Computed values

[DFT-r2SCAN] rhodium boride Rh2B [No. 62]: width of the hyperbolic range of photon energy = 0.00 eV, chroma C* = 4, lightness L* = 83, redness a* = 0.00, yellowness b* = 4, least plasma energy over polarisations = 2.96 eV